LDA predicts that HfWV₂Si₄ (Pmm2) (remark: doubtful: it includes the strain energy of another functional's geometry) has an energy of formation of -0.30 eV/atom.
PBEsol predicts that 2H-CuGaO2 (P63/mmc) (+1% uniaxial strain along [0001]) (remark: doubtful) has a hole mass (harmonic mean over directions) of 4.147 m_e.
r²SCAN+rVV10 predicts that Pb₂In₂S₃Po₂ (P3̄m1) (+2.4% biaxial strain in the (0001) plane, other dimensions held) has a calculated smallest direct gap of 0.271 eV.
PBEsol+D3(BJ) gives ordered GaTe₀.₅Se₀.₅ (P6̄m2) (remark: doubtful: it includes the strain energy of another functional's geometry) an energy of formation of -0.35 eV/atom.
PBEsol gives WTi2Si2C5 (R3m) a volume of 11.8 Å³/atom.
PBEsol gives In5As2Sb3 (R3m) an energy of formation of -0.10 eV/atom.
rVV10 predicts that WPt₂Se₃Te₃ (Cm) (at 4 GPa) has a density of states within about 0.2 eV of the Fermi level of 0.645 states/eV per atom, a shear modulus (Hill average) of 27.60 GPa, a Young's modulus (Hill average) of 73.50 GPa and a Poisson's ratio (Hill average) of 0.332.
r2SCAN gives ordered Ru₂Si₀.₅Ge₀.₅ (Pmn2₁) a density of 10.45 g/cm³, a mean distance to the nearest neighbour of 2.468 Å, a lattice constant a of 4.050 Å, a lattice constant b of 5.314 Å, a lattice constant c of 7.455 Å and a mean distance from the Ru site to its 13 nearest neighbours of 2.724 Å.
PBEsol predicts that MAX-phase V₂GaC (-0.5% uniaxial strain along [1-100]) has a volume of 11.6 Å³/atom.
HSE06+D3 gives NbSBr₂ (C2) a calculated smallest direct gap of 1.791 eV.
MACE-MPA-0 (machine-learned potential) gives Fe₂Pt₃Co₂ (C2/m) a volume of 13.5 Å³/atom.
r²SCAN+rVV10 gives Pb₂SeBr₂ (R3̄m) an energy of formation of -1.00 eV/atom.